Computed values

| crystal | symmetry | system | functional | remark | result |
|---|---|---|---|---|---|
| SiO₂ glass of ordinary density modelled by the bond-switching method | - | one Cl2 molecule, at one cell's lowest site, centred 3.1 Å from the nearest atom of the undisturbed glass, closest contact Cl to O 2.68 Å | r²SCAN+rVV10 | not checked against measurements; the glass is a bond-switching model | incorporation energy E_inc (free-gas reference, negative means bound) -0.60 eV; zero-point correction to the dissolution energy 0.02 eV |
| a single Ag adatom on Rh(111) under 1.5% of biaxial tension | - | - | PBEsol | not checked against measurements | surface migration energy by the hopping mechanism, easiest direction 0.097 eV |
| clean Co(0001) surface | - | C atom (in CH3Al; bonded to 3 H and Al) of reacted AlHMe2 (split into CH3Al (on Co), H (on Co) and CH3 (on Co)), coverage 1.19 per nm² | r²SCAN ΔSCF on r²SCAN+rVV10 geometries | not checked against measurements; other products may be lower | initial-state part of the C 1s shift (relative to C bonded to 3 H and Al in gaseous AlHMe2, after adding the adsorbate-free surface's work function) 1.10 eV |
| cubic STO | Pm3̄m, #221 | Ca_Ti | r2SCAN | - | net atomic charge of Ca from Bader analysis, defect charge state 0 1.53 e; net atomic charge of Ca from Bader analysis, defect charge state -2 1.50 e |
| Ti-doped polar orthorhombic Hf₀.₇₅Zr₀.₂₅O₂ (Pca2₁) with Ti on 6.25% of cation sites | - | stress-free, one quasi-random Hf23Zr7Ti2O64 cell, uniform polarization reversal through the tetragonal structure | HSE06 on r²SCAN+rVV10 geometries | - | theoretical bandgap (at the transition state) 4.90 eV |
| Hf(NH)F₄* → HfF₄* + NH* on Hf/N-terminated HfN(100) | - | - | RPBE//rev-vdW-DF2 | this method puts whole depositions too far uphill | reaction energy with each species adsorbed separately 1.78 eV |
| Ru substituting for Sc at the coincidence interface of Al3Sc(111) with Ru(0001) | - | one solute atom per 0.87 nm², matched at 3:13 surface cells, rotated by 16.1°, Ru strained by 2.7% and 2.7% | RPBE | the same calculation in r2SCAN missed its lab check; an idealized interface, with no sites tried inside the Ru; the conductor would break within itself first | free-surface minus interface segregation energy per solute atom (Rice-Wang, negative = embrittling), with the solute on the Al₃Sc fracture surface 0.18 eV |
| amorphous InZnO_x (In/Zn = 1/3) | - | O atom (bonded to 4 Zn; 3.56 Å from the defect) at interstitial H (charge -1; as a hydroxyl; nearest metals Zn at 2.5 Å, In at 2.5 Å, Zn at 2.6 Å, In at 2.7 Å and Zn at 2.7 Å) | HSE06 on r²SCAN geometries | such values missed their lab check; a learned potential made the glass; it may ionize in a larger cell; metals trap two of the electrons, and in HSE06 such forms are almost never as stable as charge +1 | ¹⁷O quadrupole coupling C_Q (eQV_zz/h) -2.70 MHz |